According to r²SCAN+rVV10, Cs2SrMgBi2 [Pmc21] has a B_0 of 21 GPa.
At the r²SCAN level, BeLiP [P4/nmm] shows a B_0 of 65 GPa.
At the r²SCAN level, BIrOs5Ta2 [P4/nmm] shows a B_0 of 352 GPa.
According to r²SCAN, CuRbS4W [I-4] has a B_0 of 19 GPa.
At the r²SCAN+rVV10 level, KTe6Zr3 [R-3] shows a B_0 of 21 GPa.
At the GGA-PBE level, SmNi2Sn2 [P21/m] shows a B_0 of 97 GPa.
According to r²SCAN+U, LaTiO3 (lanthanum titanium trioxide) [R-3c] has a B_0 of 178 GPa.
At the r²SCAN level, Be5Fe [P-3m1] shows a B_0 of 133 GPa.
At the r²SCAN level, ZrCoGa5 [P4/mmm] shows a B_0 of 120 GPa.
According to r²SCAN+rVV10, BaSi4ThZn4 [P4/mmm] has a B_0 of 68 GPa.
At the r²SCAN+rVV10 level, O6Rh2SbTl [R-3] shows a B_0 of 71 GPa.
At the r²SCAN level, antiperovskite AlCCo3 shows a B_0 of 224 GPa.